Relaxed structures from a DFT study of Cu on Ga's site at the perfect basal screw dislocation in GaN (P63mc)

They can include metastable forms and reference structures, such as a clean host or a free molecule. Learned potentials proposed many of the starting structures, and made any amorphous part.

The defect in the perfect supercell (CuGa287N288, charge -1, net moment 1 μB), relaxed in r2SCAN:
576
Lattice="16.5425 -15.5511 0 16.5425 15.5511 0 0 0 12.7345" pbc="T T T"
N 18.372 -13.513 0.015
N 14.701 -11.006 0.001
N 20.228 -10.998 0.003
Ga 12.866 -10.373 0
Ga 18.379 -10.389 0.003
N 12.863 -8.417 0
N 18.38 -8.421 0.001
N 23.897 -8.419 0.001
Ga 9.187 -7.78 0
Ga 14.702 -7.78 0
Ga 20.217 -7.787 0.001
N 9.188 -5.827 0
N 14.702 -5.825 0
N 20.219 -5.828 0.001
N 25.735 -5.827 -0.001
Ga 7.348 -5.186 0
Ga 12.864 -5.189 0
Ga 18.381 -5.193 0.001
Ga 23.897 -5.189 0
N 7.351 -3.236 0.001
N 12.865 -3.235 0.001
N 18.381 -3.237 0
N 23.896 -3.236 0
Ga 3.679 -2.581 -0.001
Ga 9.185 -2.595 0.001
Ga 14.703 -2.599 0
Ga 20.219 -2.6 0
Ga 25.735 -2.597 -0.001
N 3.749 -0.679 0.017
N 9.193 -0.643 0.001
N 14.705 -0.645 0
N 20.218 -0.646 0
N 25.731 -0.644 -0.001
Cu 1.829 0.007 0.013
Ga 7.346 -0.008 0.003
Ga 12.866 -0.006 0.001
Ga 18.38 -0.008 0
Ga 23.895 -0.006 -0.001
N 7.354 1.948 0.003
N 12.867 1.947 0.001
N 18.38 1.945 0
N 23.893 1.947 -0.001
N 29.406 1.951 -0.001
Ga 3.656 2.579 0.01
Ga 9.187 2.585 0.001
Ga 14.704 2.585 0
Ga 20.218 2.584 0
Ga 25.733 2.586 -0.001
N 9.193 4.54 0.001
N 14.705 4.537 0
N 20.218 4.536 0
N 25.731 4.54 0
Ga 7.351 5.176 0.001
Ga 12.867 5.178 0
Ga 18.38 5.176 -0.001
Ga 23.893 5.177 0
N 12.867 7.13 0
N 18.38 7.126 -0.001
N 23.893 7.129 0
Ga 9.192 7.77 0
Ga 14.706 7.77 -0.001
Ga 20.218 7.769 -0.001
N 14.705 9.718 -0.001
N 20.22 9.715 -0.001
N 15.619 -13.594 1.593
Ga 17.466 -12.955 1.585
N 11.944 -11.009 1.592
N 17.453 -10.987 1.606
Ga 15.621 -10.368 1.594
Ga 21.138 -10.373 1.593
N 10.106 -8.419 1.592
N 15.618 -8.412 1.593
N 21.141 -8.414 1.595
Ga 11.945 -7.78 1.592
Ga 17.462 -7.786 1.592
Ga 22.977 -7.781 1.593
N 6.434 -5.832 1.592
N 11.945 -5.826 1.592
N 17.461 -5.828 1.593
N 22.978 -5.826 1.592
Ga 10.106 -5.188 1.592
Ga 15.623 -5.191 1.592
Ga 21.139 -5.192 1.592
Ga 26.655 -5.188 1.591
N 4.599 -3.249 1.597
N 10.108 -3.235 1.592
N 15.623 -3.236 1.592
N 21.138 -3.237 1.592
N 26.653 -3.235 1.591
Ga 6.427 -2.591 1.593
Ga 11.945 -2.596 1.592
Ga 17.461 -2.6 1.592
Ga 22.977 -2.599 1.591
Ga 28.494 -2.594 1.589
N 0.907 -0.65 1.613
N 6.453 -0.642 1.606
N 11.949 -0.643 1.593
N 17.461 -0.646 1.592
N 22.975 -0.645 1.591
N 28.488 -0.642 1.589
Ga 4.592 -0.01 1.579
Ga 10.108 -0.005 1.593
Ga 15.623 -0.007 1.592
Ga 21.138 -0.008 1.591
Ga 26.654 -0.005 1.59
Ga 32.184 0.002 1.574
N 10.111 1.949 1.593
N 15.624 1.946 1.592
N 21.137 1.945 1.591
N 26.65 1.949 1.591
N 4.601 1.951 1.598
Ga 6.429 2.584 1.594
Ga 11.947 2.586 1.592
Ga 17.461 2.584 1.592
Ga 22.975 2.585 1.591
Ga 28.491 2.587 1.59
N 6.437 4.542 1.595
N 11.949 4.54 1.592
N 17.462 4.536 1.591
N 22.974 4.537 1.591
Ga 10.11 5.178 1.592
Ga 15.624 5.178 1.591
Ga 21.137 5.177 1.591
Ga 26.651 5.179 1.591
N 10.112 7.132 1.592
N 15.624 7.128 1.591
N 21.137 7.127 1.592
Ga 11.95 7.772 1.591
Ga 17.463 7.771 1.59
Ga 22.974 7.77 1.591
N 11.95 9.724 1.591
N 17.463 9.718 1.589
Ga 15.629 10.367 1.588
Ga 21.136 10.362 1.591
N 15.627 12.314 1.586
Ga 17.474 12.971 1.572
N 18.381 -13.594 3.188
Ga 14.706 -12.964 3.181
N 14.699 -11.007 3.186
N 20.219 -11.006 3.186
Ga 12.865 -10.372 3.184
Ga 18.38 -10.369 3.187
N 12.863 -8.417 3.184
N 18.382 -8.412 3.188
N 23.898 -8.418 3.185
Ga 9.188 -7.78 3.184
Ga 14.702 -7.78 3.185
Ga 20.22 -7.781 3.186
N 9.189 -5.827 3.184
N 14.702 -5.825 3.185
N 20.22 -5.825 3.185
N 25.735 -5.826 3.183
Ga 7.349 -5.186 3.183
Ga 12.864 -5.188 3.184
Ga 18.38 -5.192 3.184
Ga 23.897 -5.189 3.184
N 7.354 -3.236 3.185
N 12.865 -3.235 3.184
N 18.381 -3.237 3.184
N 23.896 -3.235 3.183
N 29.412 -3.233 3.181
Ga 3.676 -2.592 3.178
Ga 9.188 -2.595 3.185
Ga 14.703 -2.598 3.184
Ga 20.219 -2.6 3.183
Ga 25.735 -2.597 3.182
N 3.683 -0.642 3.187
N 9.198 -0.643 3.189
N 14.705 -0.645 3.184
N 20.218 -0.646 3.183
N 25.732 -0.643 3.182
N 31.247 -0.639 3.176
Ga 1.844 0.002 3.161
Ga 7.356 -0.003 3.188
Ga 12.866 -0.006 3.185
Ga 18.38 -0.008 3.183
Ga 23.895 -0.006 3.183
Ga 29.414 -0.003 3.179
N 12.867 1.948 3.185
N 18.38 1.945 3.183
N 23.893 1.947 3.183
N 7.357 1.952 3.188
N 29.406 1.951 3.183
Ga 3.675 2.585 3.181
Ga 9.19 2.587 3.186
Ga 14.704 2.586 3.184
Ga 20.218 2.585 3.183
Ga 25.733 2.586 3.183
N 9.194 4.542 3.185
N 14.706 4.538 3.184
N 20.218 4.537 3.183
N 25.73 4.54 3.183
Ga 7.353 5.178 3.185
Ga 12.868 5.179 3.184
Ga 18.38 5.177 3.183
Ga 23.893 5.178 3.183
N 12.869 7.132 3.183
N 18.38 7.128 3.183
N 23.893 7.13 3.184
Ga 9.192 7.771 3.184
Ga 14.707 7.773 3.182
Ga 20.218 7.77 3.183
N 14.707 9.723 3.181
N 20.218 9.718 3.184
Ga 12.871 10.366 3.181
Ga 18.381 10.367 3.179
N 18.383 12.313 3.177
Ga 14.713 12.961 3.174
N 15.622 -13.599 4.775
Ga 17.464 -12.964 4.775
N 11.944 -11.01 4.776
N 17.46 -11.007 4.78
Ga 15.623 -10.374 4.776
Ga 21.137 -10.374 4.777
N 10.107 -8.419 4.776
N 15.622 -8.417 4.776
N 21.14 -8.417 4.778
Ga 11.945 -7.78 4.776
Ga 17.461 -7.781 4.777
Ga 22.977 -7.782 4.776
N 6.432 -5.828 4.776
N 11.945 -5.826 4.776
N 17.46 -5.825 4.777
N 22.977 -5.827 4.776
Ga 10.107 -5.188 4.776
Ga 15.622 -5.19 4.777
Ga 21.139 -5.19 4.776
Ga 26.655 -5.188 4.774
N 4.595 -3.235 4.776
N 10.11 -3.235 4.777
N 15.623 -3.235 4.776
N 21.138 -3.236 4.776
N 26.654 -3.234 4.774
Ga 6.431 -2.594 4.775
Ga 11.946 -2.597 4.777
Ga 17.461 -2.599 4.776
Ga 22.977 -2.598 4.775
Ga 28.495 -2.594 4.772
N 0.924 -0.638 4.769
N 6.437 -0.642 4.78
N 11.95 -0.643 4.778
N 17.462 -0.646 4.776
N 22.974 -0.645 4.774
N 28.489 -0.642 4.771
Ga 4.595 -0.004 4.774
Ga 10.111 -0.004 4.779
Ga 15.623 -0.007 4.776
Ga 21.137 -0.007 4.775
Ga 26.654 -0.005 4.773
Ga 32.172 -0.004 4.767
N 10.112 1.95 4.778
N 15.624 1.946 4.776
N 21.137 1.946 4.775
N 26.65 1.949 4.775
N 4.597 1.952 4.779
Ga 6.432 2.587 4.777
Ga 11.948 2.587 4.777
Ga 17.461 2.585 4.775
Ga 22.975 2.586 4.774
Ga 28.49 2.587 4.774
N 6.435 4.543 4.778
N 11.95 4.54 4.776
N 17.462 4.537 4.775
N 22.974 4.538 4.775
Ga 10.111 5.179 4.777
Ga 15.624 5.179 4.775
Ga 21.137 5.178 4.775
Ga 26.65 5.179 4.775
N 10.112 7.133 4.776
N 15.624 7.13 4.774
N 21.137 7.129 4.775
Ga 11.95 7.772 4.775
Ga 17.463 7.773 4.774
Ga 22.973 7.772 4.775
N 11.95 9.725 4.774
N 17.463 9.723 4.773
Ga 15.627 10.368 4.772
Ga 21.135 10.366 4.774
N 15.626 12.318 4.771
Ga 17.467 12.962 4.766
N 18.38 -13.599 6.369
Ga 14.707 -12.966 6.367
N 14.702 -11.009 6.368
N 20.219 -11.009 6.37
Ga 12.866 -10.373 6.367
Ga 18.38 -10.375 6.37
N 12.864 -8.418 6.367
N 18.381 -8.418 6.369
N 23.897 -8.418 6.368
Ga 9.187 -7.78 6.367
Ga 14.704 -7.782 6.368
Ga 20.219 -7.783 6.369
N 9.188 -5.827 6.368
N 14.703 -5.827 6.368
N 20.219 -5.827 6.368
N 25.735 -5.827 6.366
Ga 7.349 -5.186 6.367
Ga 12.865 -5.189 6.368
Ga 18.381 -5.191 6.368
Ga 23.897 -5.19 6.367
N 7.352 -3.235 6.368
N 12.866 -3.235 6.368
N 18.381 -3.236 6.368
N 23.896 -3.236 6.367
N 29.411 -3.234 6.365
Ga 3.675 -2.593 6.367
Ga 9.188 -2.595 6.368
Ga 14.704 -2.598 6.368
Ga 20.219 -2.599 6.367
Ga 25.735 -2.597 6.365
N 3.679 -0.641 6.369
N 9.192 -0.642 6.369
N 14.706 -0.644 6.368
N 20.218 -0.645 6.367
N 25.73 -0.644 6.364
N 31.247 -0.641 6.36
Ga 1.839 -0.003 6.363
Ga 7.35 -0.004 6.371
Ga 12.867 -0.005 6.369
Ga 18.38 -0.007 6.367
Ga 23.894 -0.006 6.366
Ga 29.412 -0.005 6.364
N 12.868 1.948 6.368
N 18.38 1.945 6.367
N 23.893 1.947 6.366
N 29.407 1.95 6.366
N 7.354 1.951 6.371
Ga 3.675 2.585 6.371
Ga 9.189 2.587 6.369
Ga 14.705 2.586 6.367
Ga 20.218 2.585 6.367
Ga 25.732 2.587 6.366
N 9.192 4.542 6.368
N 14.706 4.538 6.367
N 20.218 4.537 6.367
N 25.73 4.54 6.367
Ga 7.352 5.178 6.369
Ga 12.868 5.18 6.367
Ga 18.38 5.178 6.366
Ga 23.893 5.179 6.367
N 12.869 7.132 6.367
N 18.381 7.129 6.365
N 23.893 7.131 6.367
Ga 9.192 7.771 6.367
Ga 14.707 7.773 6.366
Ga 20.218 7.772 6.366
N 14.707 9.724 6.365
N 20.218 9.722 6.366
Ga 12.87 10.365 6.366
Ga 18.38 10.367 6.365
N 18.38 12.316 6.362
Ga 14.71 12.959 6.364
N 0.921 -0.641 7.946
N 15.621 -13.602 7.958
Ga 17.463 -12.969 7.967
N 11.943 -11.009 7.958
N 17.46 -11.01 7.96
Ga 15.623 -10.375 7.961
Ga 21.136 -10.376 7.964
N 10.106 -8.419 7.959
N 15.622 -8.418 7.96
N 21.139 -8.419 7.96
Ga 11.945 -7.781 7.959
Ga 17.461 -7.782 7.961
Ga 22.977 -7.782 7.96
N 6.432 -5.828 7.959
N 11.945 -5.827 7.959
N 17.461 -5.827 7.96
N 22.977 -5.827 7.959
Ga 10.106 -5.188 7.96
Ga 15.623 -5.19 7.96
Ga 21.139 -5.191 7.96
Ga 26.655 -5.188 7.958
N 4.595 -3.236 7.957
N 10.109 -3.235 7.96
N 15.623 -3.236 7.96
N 21.139 -3.236 7.959
N 26.652 -3.235 7.957
Ga 6.43 -2.594 7.961
Ga 11.946 -2.597 7.96
Ga 17.462 -2.599 7.96
Ga 22.977 -2.598 7.958
Ga 28.493 -2.595 7.957
N 6.434 -0.642 7.961
N 11.949 -0.643 7.96
N 17.462 -0.646 7.959
N 22.975 -0.645 7.958
N 28.483 -0.642 7.952
Ga 4.589 -0.005 7.969
Ga 10.109 -0.004 7.961
Ga 15.624 -0.007 7.96
Ga 21.138 -0.007 7.959
Ga 26.65 -0.005 7.956
Ga 32.168 -0.008 7.96
N 10.111 1.95 7.961
N 15.624 1.946 7.959
N 21.137 1.946 7.958
N 26.648 1.949 7.957
N 4.594 1.95 7.964
Ga 6.43 2.586 7.963
Ga 11.947 2.587 7.96
Ga 17.462 2.585 7.959
Ga 22.975 2.585 7.958
Ga 28.489 2.587 7.958
N 6.434 4.542 7.961
N 11.949 4.54 7.959
N 17.462 4.537 7.958
N 22.974 4.538 7.958
Ga 10.11 5.179 7.96
Ga 15.624 5.178 7.958
Ga 21.137 5.177 7.958
Ga 26.65 5.179 7.958
N 10.112 7.133 7.959
N 15.624 7.129 7.957
N 21.137 7.128 7.957
Ga 11.95 7.772 7.959
Ga 17.462 7.771 7.957
Ga 22.973 7.771 7.959
N 11.949 9.724 7.957
N 17.462 9.719 7.955
Ga 15.626 10.366 7.958
Ga 21.135 10.365 7.96
N 15.624 12.316 7.957
Ga 17.466 12.961 7.96
N 14.699 -11.009 9.55
N 29.408 -3.236 9.548
Ga 25.735 -2.597 9.55
N 25.731 -0.644 9.549
N 31.226 -0.641 9.538
Ga 23.895 -0.006 9.55
Ga 29.405 -0.003 9.545
N 23.893 1.947 9.55
N 29.403 1.951 9.548
Ga 25.732 2.586 9.55
N 18.38 7.126 9.549
N 23.893 7.13 9.55
Ga 14.706 7.77 9.55
Ga 20.218 7.768 9.55
N 14.705 9.72 9.547
N 20.219 9.715 9.549
Ga 12.87 10.365 9.55
Ga 18.381 10.362 9.549
N 18.384 12.302 9.543
N 18.376 -13.602 9.556
Ga 14.706 -12.967 9.553
N 20.218 -11.01 9.554
Ga 12.865 -10.373 9.55
Ga 18.378 -10.375 9.554
N 12.863 -8.418 9.551
N 18.381 -8.416 9.55
N 23.897 -8.419 9.552
Ga 9.187 -7.78 9.551
Ga 14.703 -7.781 9.551
Ga 20.219 -7.782 9.552
N 9.189 -5.827 9.551
N 14.702 -5.826 9.551
N 20.219 -5.826 9.551
N 25.735 -5.827 9.55
Ga 7.349 -5.186 9.552
Ga 12.864 -5.189 9.551
Ga 18.38 -5.192 9.552
Ga 23.897 -5.19 9.551
N 7.352 -3.236 9.551
N 12.866 -3.235 9.552
N 18.381 -3.237 9.551
N 23.896 -3.236 9.55
Ga 3.673 -2.595 9.555
Ga 9.186 -2.595 9.552
Ga 14.703 -2.599 9.552
Ga 20.219 -2.6 9.551
N 3.675 -0.645 9.554
N 9.194 -0.642 9.55
N 14.705 -0.645 9.551
N 20.218 -0.646 9.55
Ga 1.824 -0.013 9.573
Ga 7.35 -0.004 9.554
Ga 12.866 -0.006 9.552
Ga 18.381 -0.008 9.551
N 12.867 1.948 9.552
N 18.38 1.945 9.55
N 7.354 1.951 9.553
Ga 3.67 2.58 9.562
Ga 9.188 2.587 9.553
Ga 14.704 2.585 9.551
Ga 20.218 2.584 9.55
N 9.193 4.541 9.551
N 14.705 4.538 9.55
N 20.218 4.536 9.55
N 25.73 4.54 9.55
Ga 7.352 5.176 9.553
Ga 12.867 5.178 9.551
Ga 18.38 5.176 9.55
Ga 23.893 5.178 9.55
N 12.868 7.13 9.55
Ga 9.192 7.77 9.551
Ga 14.709 12.961 9.552
N 15.616 -13.6 11.14
N 11.944 -11.009 11.142
N 17.454 -10.997 11.137
Ga 15.623 -10.372 11.142
Ga 21.137 -10.375 11.147
N 10.106 -8.419 11.142
N 15.619 -8.414 11.143
N 21.14 -8.416 11.142
Ga 11.945 -7.781 11.143
Ga 17.462 -7.787 11.145
Ga 22.977 -7.782 11.143
N 6.434 -5.832 11.143
N 11.945 -5.827 11.143
N 17.461 -5.828 11.143
N 22.978 -5.827 11.143
Ga 10.106 -5.188 11.143
Ga 15.623 -5.191 11.143
Ga 21.138 -5.192 11.144
Ga 26.655 -5.188 11.142
N 4.598 -3.249 11.136
N 10.108 -3.235 11.143
N 15.623 -3.236 11.143
N 21.138 -3.237 11.143
N 26.652 -3.235 11.141
Ga 6.425 -2.592 11.144
Ga 11.944 -2.597 11.143
Ga 17.461 -2.6 11.143
Ga 22.977 -2.599 11.142
Ga 28.494 -2.595 11.14
N 0.869 -0.679 11.085
N 6.442 -0.642 11.138
N 11.948 -0.643 11.143
N 17.462 -0.646 11.143
N 22.975 -0.645 11.142
N 28.485 -0.642 11.14
Ga 10.107 -0.005 11.144
Ga 15.623 -0.007 11.143
Ga 21.138 -0.008 11.142
Ga 26.652 -0.005 11.141
Ga 32.181 -0.01 11.135
N 4.594 1.948 11.149
N 10.111 1.949 11.144
N 15.624 1.946 11.143
N 21.137 1.945 11.142
N 26.649 1.949 11.142
Ga 6.425 2.582 11.147
Ga 11.947 2.586 11.143
Ga 17.461 2.584 11.142
Ga 22.975 2.585 11.142
Ga 28.49 2.587 11.142
N 6.436 4.54 11.144
N 11.949 4.539 11.143
N 17.462 4.536 11.142
N 22.975 4.537 11.142
Ga 10.11 5.178 11.144
Ga 15.624 5.177 11.142
Ga 21.137 5.176 11.142
Ga 26.651 5.179 11.142
N 10.112 7.132 11.143
N 15.624 7.127 11.142
N 21.137 7.126 11.142
Ga 11.95 7.771 11.142
Ga 17.462 7.769 11.141
Ga 22.974 7.77 11.143
N 11.95 9.723 11.141
N 17.462 9.715 11.14
Ga 15.625 10.362 11.141
Ga 21.136 10.361 11.142
N 15.617 12.303 11.14
Ga 17.462 12.971 11.137
Ga 17.464 -12.972 11.165
Ga 4.579 -0.014 11.167
Ga 14.709 -12.965 12.732
N 29.409 -3.235 12.733
N 31.241 -0.642 12.729
Ga 29.414 -0.004 12.73
Ga 12.871 10.365 12.733
Ga 18.382 10.366 12.73
N 18.385 12.304 12.725
Ga 14.711 12.959 12.729
